hybrid DFT (HSE06) predicts that Ti substituting for Sc (site 3 of 4) in Sc4GaAl2N7 (Cm) (1 in 12) (remark: doubtful: it includes the strain energy of another functional's geometry) has an energy of substitution of 0.86 eV.
MACE-MPA-0 (machine-learned potential) predicts that ordered Ga0.75Al0.25P0.75Sb0.25 (R3m) has a formation energy from the elements of -0.36 eV/atom.
DFT (LDA) gives S4 Se2 Ta1 W2 (Cm) a DOS near EF (about ±0.4 eV) of 0.309 states/eV per atom.
DFT (PBEsol) predicts that the V-Cr-Al compound V3Cr2Al2 (R-3m) has an a of 4.217 Å and a unit-cell parameter c of 17.70 Å.